{"formula": "amorphous In-Ga oxide (In:Ga = 2:1)", "case": "O atom (bonded to 2 In and 2 Ga at 1.91 to 2.26 Å), defect-free, quenched sample 1", "xc": "r²SCAN with semicore states", "remark": "such values missed their lab check; a learned potential made the glass", "electric quadrupole coupling constant C_Q of the O-17 nucleus [MHz]": 2.35}
{"formula": "SiCl2F2* -> SiCl2F* + F* on RhSi(011) with the MnP structure, Si-terminated, in the b < a < c setting", "xc": "harmonic transition-state theory on RPBE//rev-vdW-DF2", "remark": "further bonds break past the saddle", "log10 of the backward rate constant in site⁻¹ s⁻¹ at 300 °C and unit coverages": -2.4, "log10 of the reactive sticking probability at 300 °C": -15.0}
{"formula": "freestanding Hf0.5Zr0.5O2 membrane with (111) faces and 3 cation layers, derived from the monoclinic P21/c polymorph", "case": "alternating Hf and Zr planes, 4 H2O adsorbed per 49 Å² cell on each surface", "xc": "PBEsol on r²SCAN+rVV10 geometries", "remark": "the same calculation in r2SCAN+rVV10 missed its lab check", "surface energy per unit area (mean of both faces, relative to the crystal and free H2O at 0 K) [J/m²]": -0.24, "ΔE_ads per H2O vs. the bare slab (exothermic if negative) [eV]": -1.194}
{"formula": "monoclinic HfO2(010) between Pt(111) electrodes", "case": "Hf atom (bonded to 6 O at 2.00 to 2.23 Å; 3.0 Å into the monoclinic HfO2(010) from the electrode's outer plane) in a stack", "xc": "PBEsol ΔSCF on r²SCAN geometries", "remark": "atoms' shifts narrowly missed their lab check; one small model of the interface; the oxide's binding energies are probably too high", "ΔEB(Hf 4f) relative to HfF4 vapor (solid referred to the Fermi level, vapor to the vacuum level) [eV]": -9.15}
{"formula": "Ru(0001), with a quarter layer of O in hcp hollows (2×2)", "case": "reaction RuCp2 → Ru(C5H5)* + C5H5* (RuCp2 = bis(cyclopentadienyl)ruthenium), 1.01 nm² cell", "xc": "rev-vdW-DF2//r²SCAN+rVV10", "remark": "r2SCAN+rVV10 missed its lab check on barriers; the saddle covers only part of the step", "activation barrier from the adsorbed state [eV]": 0.89, "transition-state energy relative to the separated reactants [eV]": 0.02}
{"formula": "hydroxylated monoclinic HfO2 (-111) facet with 2.3 terminal OH and 2.3 μ-OH groups per nm²", "case": "N atom (bonded to 2 C, and to Hf of the surface) of intact adsorbed pyridine, at a coverage of 0.76/nm²", "xc": "HSE06 ΔSCF on r²SCAN+rVV10 geometries", "remark": "not checked against measurements", "core-level N 1s binding-energy shift (relative to N bonded to 2 C in gaseous pyridine) [eV]": 0.60}
{"formula": "non-crystalline In-Zn oxide of metal composition In:Zn = 1:5", "case": "O atom (neighbours Zn at 1.95 Å (which has 4 O), Zn at 2.03 Å (4 O), Zn at 2.07 Å (4 O), In at 2.14 Å (4 O); 2.54 Å from the defect) at an O vacancy holding one H (charge +1; as H on metal; the missing O was bonded to 1 In and 4 Zn; nearest metals Zn at 1.8 Å, Zn at 2.2 Å, In at 2.2 Å, Zn at 2.6 Å and Zn at 2.7 Å)", "xc": "HSE06 on r²SCAN geometries", "remark": "such values missed their lab check; a learned potential made the glass; the sign means little, as η is near 1", "electric quadrupole coupling constant C_Q of the O-17 nucleus [MHz]": 1.32, "quadrupolar asymmetry parameter ηQ": 0.82}
{"formula": "a free-standing (100) film of 6 cation layers cut from polar orthorhombic (Pca21) ZrO2", "case": "polar axis c, with 2 NH3 taken up on each face per 26 Å² cell", "xc": "HSE06 on r²SCAN+rVV10 geometries", "remark": "not checked against measurements; sensitive to the arrangement of H; the k-mesh can miss a band edge", "ionization energy averaged over both surfaces [eV]": 5.13}
{"formula": "gas-phase reaction ZnCl2(OH2) → ZnCl2 + H2O", "xc": "a collision-limit estimate on r²SCAN-D4//PBE0-D3(BJ)", "remark": "not checked against measurements", "log10 of the upper limit to the high-pressure-limit rate constant (s⁻¹) at 200 °C": 9.1, "log10 of the upper limit to the high-pressure-limit rate constant (s⁻¹) at 300 °C": 10.2, "log10 of the upper limit to the high-pressure-limit rate constant (s⁻¹) at 400 °C": 10.9}
{"formula": "alpha-quartz SiO2", "sg": "P3221", "case": "interstitial Ir, charge +1, spin 1, about C2 symmetry, nucleus: O with 2 Si at 1.66 to 1.67 Å and 1 Ir at 2.08 Å, 2.08 Å from the atom with the most spin, mean of 2 alike", "xc": "PBEsol on HSE06 geometries", "isotropic hyperfine interaction with the oxygen-17 nucleus [MHz]": -0.39, "¹⁷O dipolar hyperfine coupling T (A∥ = a_iso + 2T) [MHz]": -1.06, "CQ(¹⁷O) [MHz]": 5.81, "net unpaired spin inside the atomic Voronoi polyhedron [electrons]": 0.014}
{"formula": "neutral In atom interacting with a neutral Xe atom in vacuum", "case": "lowest-lying state found, measured from the free-atom dissociation limit", "xc": "scalar-relativistic r²SCAN", "remark": "not checked against measurements", "E_int at R = 1.4 Å [eV]": 62.65, "E_int at R = 1.5 Å [eV]": 44.09, "E_int at R = 1.6 Å [eV]": 31.33, "E_int at R = 1.8 Å [eV]": 16.05, "E_int at R = 2 Å [eV]": 8.295, "E_int at R = 2.2 Å [eV]": 4.290}
{"formula": "Ge(100)-(2×1), with one OH and one H on each dimer, and every OH on the same side of the row", "case": "band of the Ge-O stretch of OH bonded to Ge (2 modes per cell) at the reacting site after the step O-H* + SiMe3(NMe2) → O-SiMe3* + HNMe2, 1.3 nm² cell", "xc": "r²SCAN+rVV10", "remark": "not checked against measurements; this method's intensities are noisy on Si and Ge, and weak ones by twofold or more; the product may have lower forms", "IR intensity per cell from the dynamic dipole normal to the surface [km/mol]": 37}